BaTaS₃ [P6₃/mmc]
functional: PBEsol + SOC
superconducting transition temperature for μ* = 0.10: 1.6 K
superconducting transition temperature for μ* = 0.16: 0.45 K

Cu₂MnSn [Fm3̄m]
functional: DFT-r2SCAN
d_NN(Cu–Mn): 2.68 Å
d_NN(Cu–Sn): 2.68 Å

Pt2MnAl [I4/mmm]
functional: DFT-r2SCAN
remark: has imaginary modes
wavenumber of the most imaginary phonon mode: -40 1/cm
max. phonon frequency: 324 1/cm

ordered ZrSe₁.₅S₁.₅ [Pm], at 300 K
functional: r2SCAN+rVV10
ω at 50% κ_ph accumulation: 48 1/cm
ω at 90% κ_ph accumulation: 125 1/cm

Na₂ZnGe₂S₆ [Cc], positive charge carriers (holes)
functional: HSE06 + SOC
thermopower at 600 K for a doping level of 1e+18 cm⁻³: 666 uV/K
thermopower at 600 K for a doping level of 1e+19 cm⁻³: 468 uV/K
thermopower at 600 K for a doping level of 1e+20 cm⁻³: 276 uV/K
thermopower at 600 K for a doping level of 1e+21 cm⁻³: 114 uV/K

Ba₂CdS₃ [Pnma]
functional: r2SCAN+rVV10
convex hull distance ΔE_hull: 0.0 meV per atom
E_coh per atom: 4.44 eV/atom
D_calc: 4.80 g/cm^3

Ca3SnF2 [Cmcm], holes
functional: HSE06 + SOC
maximum PF/τ at 300 K: 8.7 ×10¹⁰ W/(m K² s)
maximum PF/τ at 600 K: 15 ×10¹⁰ W/(m K² s)
maximum PF/τ at 900 K: 23 ×10¹⁰ W/(m K² s)

CaScAlSiO6 [C2], at 600 K
functional: DFT-r2SCAN
wavenumber below which modes carry 50% of the heat in a polycrystal with 100 nm grains: 96 1/cm
wavenumber below which modes carry 90% of the heat in a polycrystal with 100 nm grains: 325 1/cm